DFT results

Calculations on Mg2CuSn [F-43m] with r²SCAN+rVV10 yield a density of 5.07 g/cm³, an energy above competing phases of 295 meV/atom, a cohesive energy of 2.72 eV/atom and a states at Fermi level of 0.39 per eV per atom.
Calculations on GeSb2Se6 [P-31m] with r²SCAN+rVV10 yield a density of 5.57 g/cm³, an energy above competing phases of 87 meV/atom, a cohesive energy of 3.05 eV/atom and a states at Fermi level of 0.40 per eV per atom.